First-principles data

According to r2SCAN+SOC, antifluorite Li2S has a spin-orbit split-off energy of 0.082 eV, a valence-band spin splitting of 0.00 meV, a valence-band linear Rashba/Dresselhaus spin-splitting coefficient of 0.00 eV Å, a conduction-band spin splitting of 0.00 meV and a conduction-band spin-splitting coefficient α of 0.00 eV Å.

At the r2SCAN+SOC level, monoclinic Cs3ScSe6Y2 [C2/m] shows a spin-orbit split-off energy of 0.41 eV, a valence-band spin splitting of 0.00 meV, a valence-band linear Rashba/Dresselhaus spin-splitting coefficient of 0.00 eV Å, a conduction-band spin splitting of 0.00 meV and a conduction-band spin-splitting coefficient α of 0.00 eV Å.

At the r2SCAN+SOC level, tetragonal AsMg3N [P4/mbm] shows a spin-orbit split-off energy of 0.20 eV, a valence-band spin splitting of 0.00 meV, a valence-band linear Rashba/Dresselhaus spin-splitting coefficient of 0.00 eV Å, a conduction-band spin splitting of 0.00 meV and a conduction-band spin-splitting coefficient α of 0.00 eV Å.

According to r2SCAN+SOC, trigonal F6KNaPd [P312] has a spin-orbit split-off energy of 0.21 eV, a valence-band spin splitting of 2 meV and a conduction-band spin splitting of 6 meV.

According to r2SCAN+SOC, rhombohedral ordered SrTe0.5Se0.5 [R-3m] has a spin-orbit split-off energy of 0.69 eV, a valence-band spin splitting of 0.00 meV, a valence-band linear Rashba/Dresselhaus spin-splitting coefficient of 0.00 eV Å, a conduction-band spin splitting of 0.00 meV and a conduction-band spin-splitting coefficient α of 0.00 eV Å.

According to r2SCAN+SOC, tetragonal ordered AgGa0.5Al0.5Se2 [I-4] has a spin-orbit split-off energy of 0.21 eV, a valence-band spin splitting of 33 meV, a valence-band linear Rashba/Dresselhaus spin-splitting coefficient of 0.37 eV Å and a conduction-band spin splitting of 0.00 meV.

At the r2SCAN+SOC level, tetragonal AgBa2O6Sb [I4/m] shows a spin-orbit split-off energy of 0.10 eV, a valence-band spin splitting of 0.00 meV, a valence-band linear Rashba/Dresselhaus spin-splitting coefficient of 0.00 eV Å, a conduction-band spin splitting of 0.00 meV and a conduction-band spin-splitting coefficient α of 0.00 eV Å.

According to r2SCAN+SOC, orthorhombic AsCaLi [Pnma] has a spin-orbit split-off energy of 0.26 eV, a valence-band spin splitting of 0.00 meV, a valence-band linear Rashba/Dresselhaus spin-splitting coefficient of 0.00 eV Å, a conduction-band spin splitting of 0.00 meV and a conduction-band spin-splitting coefficient α of 0.00 eV Å.

According to r2SCAN+SOC, Cd2TeS [I-42d] has a spin-orbit split-off energy of 0.48 eV, a valence-band spin splitting of 0.00 meV, a valence-band linear Rashba/Dresselhaus spin-splitting coefficient of 0.05 eV Å and a conduction-band spin splitting of 0.00 meV.

At the r2SCAN+SOC level, tetragonal ordered CdTe0.25Se0.5S0.25 [I-42m] shows a spin-orbit split-off energy of 0.42 eV, a valence-band spin splitting of 0.00 meV and a conduction-band spin splitting of 0.00 meV.

At the r2SCAN+SOC level, tetragonal ordered AgI0.75Br0.25 [I-42m] shows a spin-orbit split-off energy of 0.51 eV, a valence-band spin splitting of 0.00 meV, a valence-band linear Rashba/Dresselhaus spin-splitting coefficient of 0.09 eV Å and a conduction-band spin splitting of 0.00 meV.

According to r2SCAN+SOC, chalcopyrite In0.5Ga0.5P has a spin-orbit split-off energy of 0.090 eV, a valence-band spin splitting of 0.00 meV and a conduction-band spin splitting of 0.00 meV.